First-principles data

MoCoB [Pnma] by DFT (r2SCAN) → modulus of rigidity (G) 195.4 GPa, Young's modulus E 489 GPa
NbVC<sub>2</sub> [R-3m] by DFT (r2SCAN) → modulus of rigidity (G) 213 GPa, Young's modulus E 512 GPa
NbMoH2 [Pmna], no spin by DFT (r2SCAN) → modulus of rigidity (G) 67 GPa, Young's modulus E 181 GPa
Sc<sub>3</sub>RuC<sub>4</sub> [Immm] by DFT (r2SCAN) → modulus of rigidity (G) 121 GPa, Young's modulus E 300 GPa